{"compound": "FeTaTe3", "space_group": "P21/m", "system": "sheet, 1 layer", "method": "rev-vdW-DF2", "remark": "doubtful", "spin polarisation near the Fermi level [%]": 13.92}
{"compound": "Cu1 K2 Sb1", "space_group": "Cmcm, no. 63", "method": "SevenNet-l3i5 (machine-learned potential)", "bulk modulus [GPa]": 16}
{"compound": "Ge1 Te4 Zn2 (101)", "space_group": "I-42m, no. 121", "system": "5.3 Å film", "method": "HSE06 hybrid DFT", "computed smallest direct gap [eV]": 2.194}
{"compound": "Bi1 H1 In1 Rb1", "space_group": "R3m, no. 160", "system": "neutral H vacancy, 32-atom cell", "method": "HSE06 hybrid DFT", "computed gap between filled and empty levels [eV]": 0.139, "net spin moment of the cell [μB]": 1, "largest spin moment on one atom [μB]": 0.162}
{"compound": "ordered Hf₀.₅Zr₀.₅Ta₀.₂₅Nb₀.₇₅Sn", "space_group": "C2, no. 5", "method": "optPBE-vdW", "energy of formation [eV/atom]": -0.30}
{"compound": "Cr1 Li2 Na1 O4 (100)", "space_group": "I-42m, no. 121", "system": "10.0 Å film", "method": "HSE06 hybrid DFT", "ionization energy [eV]": 6.35}
{"compound": "Br6 Cs1 Ge1 Sc1 (11-20)", "space_group": "P312, no. 149", "system": "10.5 Å film", "method": "HSE06 hybrid DFT", "ionization energy [eV]": 6.82}
{"compound": "BaPdP", "space_group": "P-6m2", "system": "(11-20) surface, 4.2 Å film", "method": "DFT (PBEsol)", "work function [eV]": 2.83}
{"compound": "Co5 Mo1", "space_group": "P-62m, no. 189", "method": "r2SCAN meta-GGA", "remark": "doubtful", "density of states within about 0.2 eV of the Fermi level [states/eV per atom]": 0.982, "spin polarisation near the Fermi level [%]": -38.52, "largest spin moment on one atom [μB]": 1.608}
{"compound": "Ge3 O4 (010)", "space_group": "Pbam, no. 55", "system": "20.9 Å film", "method": "DFT (PBEsol)", "ionization energy [eV]": 5.79}
{"compound": "ordered Hf₀.₅Zr₀.₅Cu₃", "space_group": "Pmm2, no. 25", "system": "substitutional Fe on the Cu site (site 3 of 4), 1 in 24", "method": "r2SCAN meta-GGA", "substitution energy [eV]": 1.08}
{"compound": "BaSr2Zr2PbO9", "space_group": "P3m1", "method": "SCAN", "volume [Å³/atom]": 14.8}